Calculated properties

Zn<sub>4</sub>BeS<sub>5</sub> in I-4m2, Al-on-Zn substitution (Al<sub>Zn</sub>), site 4e at 0 0 0.2, in the growth that favours it most / r2SCAN with HSE06 band edges (remark: further charges may be stable) / defect formation energy of the +1 charge state for E<sub>F</sub> at the valence band edge -2.00 eV / defect formation energy of the -1 charge state for E<sub>F</sub> at the valence band edge 5.23 eV
ordered Ga<sub>0.25</sub>Al<sub>0.75</sub>As in P-43m, As-on-Al antisite (As<sub>Al</sub>), in the growth that favours it most / r2SCAN with HSE06 band edges / defect formation energy of the +2 charge state for E<sub>F</sub> at the valence band edge -0.09 eV / defect formation energy of the +1 charge state for E<sub>F</sub> at the valence band edge 0.53 eV / defect formation energy of the 0 charge state for E<sub>F</sub> at the valence band edge 1.60 eV / defect formation energy of the -1 charge state for E<sub>F</sub> at the valence band edge 3.73 eV / defect formation energy of the -2 charge state for E<sub>F</sub> at the valence band edge 5.86 eV
ordered Mg<sub>0.5</sub>Zn<sub>0.5</sub>Te in I-42d, Sm-on-Zn substitution (Sm<sub>Zn</sub>), in the growth that favours it most / r2SCAN+rVV10 with HSE06 band edges (remark: further charges may be stable) / defect formation energy of the +1 charge state for E<sub>F</sub> at the valence band edge 0.17 eV / defect formation energy of the 0 charge state for E<sub>F</sub> at the valence band edge 2.42 eV / defect formation energy of the -1 charge state for E<sub>F</sub> at the valence band edge 5.43 eV / defect formation energy of the -2 charge state for E<sub>F</sub> at the valence band edge 8.64 eV
Rb<sub>3</sub>PdH<sub>5</sub> in P4/mbm, Rb-on-Pd antisite (Rb<sub>Pd</sub>), in equilibrium with the phases into which the crystal would decompose / r2SCAN with HSE06 band edges / defect formation energy of the +3 charge state for E<sub>F</sub> at the valence band edge -3.04 eV / defect formation energy of the +2 charge state for E<sub>F</sub> at the valence band edge -1.36 eV / defect formation energy of the +1 charge state for E<sub>F</sub> at the valence band edge -0.33 eV / defect formation energy of the -1 charge state for E<sub>F</sub> at the valence band edge 5.11 eV